crystal & symmetry & system & theory & result & experiment \\
\hline
RbInSn3Ge2 & Pc, no. 7 & - & r2SCAN & cell volume per atom 31.8 Å3/atom & - \\
TiSnO3 & P-31c, no. 163 & (0001)-oriented surface & r2SCAN & E_vac − E_VBM 5.10 eV & - \\
LiNbTcBi & F-43m, no. 216 & temperature: 300, bands: hse06, carriers: holes, doping: 19 & phonons at Γ and the response to a field (r2SCAN) & static dielectric constant used in AMSET 60.0; polar phonon effective energy ħω_eff 33 meV & - \\
Ni5O8 & R-3m, no. 166 & temperature: 300 & HSE06 & 4-phonon scattering normalised by total scattering for heat-transporting modes at 300 K (phonon Boltzmann equation, HSE06 hybrid DFT) 2.6 %; MFP below which phonons contribute 50% of κ_lat at 300 K (HSE06, BTE) 82.6 nm & - \\
ZnS & F-43m, no. 216 & temperature: 300, grain: 20 & Boltzmann equation in PET-MAD, on a structure that the potential relaxed and DFT didn't & ratio of coherences' conductivity κC to total lattice thermal conductivity at 300 K (Boltzmann equation, machine-learned force field) 1.20 %; MLIP-BTE ratio of four-phonon to total scattering for heat-conducting modes at T = 300 K 23.5 %; mean free path above which phonons carry half of the heat at 300 K (Boltzmann transport, machine-learned potential) 418.1 nm; lattice thermal conductivity along the a axis at 300 K from the Boltzmann transport equation with a machine learning interatomic potential 44.39 W/(m·K); bb component of the lattice thermal conductivity tensor at 300 K (BTE with MLIP force constants) 44.39 W/(m·K); MLIP-based BTE lattice thermal conductivity along c at 300 K 44.39 W/(m·K) & thermal conductivity = 27 W/(m K) (cubic, single crystal, undoped), thermal conductivity = 0.26 W/(cm K), or 26 W/(m K) (zincblende, 300 K) \\
ferroelectric orthorhombic HfO2 & - & - & HSE06 & calculated smallest direct gap 6.33 eV & HfO2 (phase not stated): smallest direct gap = 5.9 eV \\
ordered Ga0.2Al0.8As & I-4, no. 82 & - & r2SCAN+rVV10 & cell volume per atom 22.7 Å3/atom & - \\
Ta6WMnFe8Sb8 & F-43m, no. 216 & (3 3 1)-oriented surface & r2SCAN & surface energy σ 2.00 J/m² & - \\
ScSnS3 & R-3, no. 148 & temperature: 300, carriers: holes, doping: 19 & r2SCAN & ratio of the maximum p-type power factor along the best axis to the worst-axis power factor at the same carrier concentration (AMSET, 300 K) 4.2; peak p-type ZT at 300 K with an assumed lattice thermal conductivity 0.54; valence-band deformation potential 2.3 eV; high-frequency dielectric constant used as input to AMSET 8.2 & - \\
AgVTeO6 & Cc, no. 9 & - & r2SCAN+U & calculated smallest direct gap 1.56 eV & - \\
WO2 & P6_3/mmc, no. 194 & temperature: 300, mass of: O, mass: 4.0 & Boltzmann equation in r2SCAN+rVV10, with O's mass set to 4 & wave-like tunneling fraction of the lattice thermal conductivity at 300 K from the Boltzmann transport equation in r2SCAN with the mass of one element altered 0.02 %; relative weight of four-phonon processes in the scattering of heat-conducting phonons at 300 K after changing the mass of one atomic species (r2SCAN Boltzmann transport) 1.5 %; phonon mean free path at 50% cumulative lattice thermal conductivity at 300 K (BTE, r2SCAN, one element's mass changed) 419.4 nm; a-axis lattice thermal conductivity κ_lat at 300 K with mass substitution on one element (r2SCAN, phonon BTE) 487.91 W/(m·K); κL along b at 300 K (r2SCAN, phonon BTE, modified mass for one element) 487.91 W/(m·K); c-axis lattice thermal conductivity at 300 K from the Boltzmann transport equation in r2SCAN with the atomic mass of one element altered 3.43 W/(m·K) & - \\
BeSiP2 & I-42d & - & Kwant, on bands from HSE06 with spin-orbit coupling & tunnel diode peak current density JP -5.4 log₁₀ of A/cm²; tunnelling resistance at zero bias 3.3 log₁₀ of Ω cm²; tunnelling current density under 0.3 V reverse bias -1.8 log₁₀ of A/cm² & - \\